1. In4Te2SeS in P3m1: PET-MAD-S 1.6+D3(BJ) (machine-learned potential) formation energy from the elements -0.56 eV atom⁻¹
2. NdPt2Si2 in #139: PBEsol formation energy from the elements -1.04 eV atom⁻¹
3. ordered RuGe0.75Si0.25 in #146: PBEsol formation energy from the elements -0.41 eV atom⁻¹
4. ThCu2Ge2 in #129: PBEsol formation energy from the elements -0.54 eV atom⁻¹
5. Y6InGaN8 in #12: LDA formation energy from the elements -1.59 eV atom⁻¹
6. ScNbB2 in #26: PBE (remark: doubtful: it includes the strain energy of another functional's geometry) formation energy from the elements -0.62 eV atom⁻¹
7. In3V3As8 in Pm: PBEsol formation energy from the elements 0.06 eV atom⁻¹
8. GaAlAsBi in #25: rSCAN formation energy from the elements -0.20 eV atom⁻¹
9. ScYAl2N4 in #6: MACE-MPA-0 (machine-learned potential) formation energy from the elements -1.45 eV atom⁻¹
10. Sc3In2GaN6 in P3m1: PET-OMAD-S (machine-learned potential) formation energy from the elements -1.00 eV atom⁻¹
11. Ga2Ir in #123: PBEsol formation energy from the elements -0.28 eV atom⁻¹
12. CdMn3Te4 in #164, FM: PBE formation energy from the elements -0.10 eV atom⁻¹